Computed values

## Hf0.5Zr0.5O2 with the tetragonal P42/nmc structure, clamped to the polar phase's (111) plane at -1% biaxial strain, in its own lowest orientation, one quasi-random Hf16Zr16O64 cell
r2SCAN+rVV10 results
average dynamical charge of Hf, Born (transverse): 5.32 e
average dynamical charge of Zr, Born (transverse): 5.41 e
average dynamical charge of O, Born (transverse): -2.68 e

## Pca2₁ HfO2 with an uncompensated oxygen-vacancy concentration of 3.12% of the O sublattice, (111) film at +2% biaxial strain, Hf32O62 cell
r2SCAN+rVV10 results
average dynamical charge of Hf, Born (transverse): 5.13 e
average dynamical charge of O, Born (transverse): -2.65 e

## monoclinic HfO2 (P21/c) with uncompensated O vacancies on 1.56% of O sites, stress-free, Hf32O63 cell
r2SCAN+rVV10 results
average dynamical charge of Hf, Born (transverse): 5.10 e
average dynamical charge of O, Born (transverse): -2.59 e

## monoclinic Hf0.5Zr0.5O2 (P21/c) with uncompensated O vacancies on 3.12% of O sites, clamped to the polar phase's (001) plane at +2% biaxial strain, in its own lowest orientation, one quasi-random Hf16Zr16O62 cell
r2SCAN+rVV10 results
average dynamical charge of Hf, Born (transverse): 5.27 e
average dynamical charge of Zr, Born (transverse): 5.00 e
average dynamical charge of O, Born (transverse): -2.65 e

## monoclinic (P21/c) HfO2 with N on 3.12% of the anion sites and F on 3.12% of the anion sites, stress-free, Hf32O60N2F2 cell
r2SCAN+rVV10 results
average dynamical charge of Hf, Born (transverse): 5.11 e
average dynamical charge of O, Born (transverse): -2.57 e
average dynamical charge of N, Born (transverse): -3.10 e
average dynamical charge of F, Born (transverse): -1.58 e

## tetragonal (P42/nmc) HfO2, clamped to the polar phase's (011) plane at +3% biaxial strain, in its own lowest orientation
r2SCAN+rVV10 results
remark: the tetragonal cell is distorted, and is tetragonal only on average
average dynamical charge of Hf, Born (transverse): 5.15 e
average dynamical charge of O, Born (transverse): -2.58 e

## vacancy-compensated N-doped tetragonal HfO2 (P42/nmc), with N on 3.12% of anion sites and vacancies on 1.56% of O sites, clamped to the polar phase's (111) plane at +2% biaxial strain, in its own lowest orientation, Hf32O61N2 cell
r2SCAN+rVV10 results
remark: the tetragonal cell is distorted, and is tetragonal only on average
average dynamical charge of Hf, Born (transverse): 5.18 e
average dynamical charge of O, Born (transverse): -2.61 e
average dynamical charge of N, Born (transverse): -3.20 e